Simulation summary

Al7BN8 [Cm], Pd on B's site, an ordered alloy / r²SCAN (remark: this charge state isn't settled) / Bader charge of the Pd atom (defect charge 0): 0.77 e / Bader charge of the Pd atom (defect charge -1): 0.58 e
cubic STO [#221], Pd_Sr defect / r²SCAN / Bader charge of the Pd atom (defect charge +2): 1.39 e / Bader charge of the Pd atom (defect charge +1): 1.19 e / Bader charge of the Pd atom (defect charge 0): 0.81 e / Bader charge of the Pd atom (defect charge -1): 0.64 e / Bader charge of the Pd atom (defect charge -2): 0.29 e
zinc blende aluminium phosphide [#216], Pd_i defect / r²SCAN / Bader charge of the Pd atom (defect charge 0): -0.51 e
InAl3P4 [P-43m], Pd on Al's site, an ordered alloy / r²SCAN (remark: this charge state isn't settled) / Bader charge of the Pd atom (defect charge -1): 0.00 e